Computed values

We ran r2SCAN+rVV10//rev-vdW-DF2 on the reaction ZrF3* → ZrF2* + F* on Si-terminated ZrSi2(021) (axes c < a < b) (remark: this method puts whole depositions too far uphill) and found that its reaction energy (each species adsorbed separately) is 0.25 eV.
When substitutional calcium on the gallium site neighboring substitutional chlorine on the oxygen site in monoclinic Ga2O3 (minimum-energy configuration at every charge state) is calculated with DD-r2SCAN (remark: not checked against measurements), the relaxation volume (charge +1, Fermi level at the valence band top) is 23.0 Å³ and the relaxation volume (charge +1, Fermi level at the conduction band bottom) is 30.2 Å³.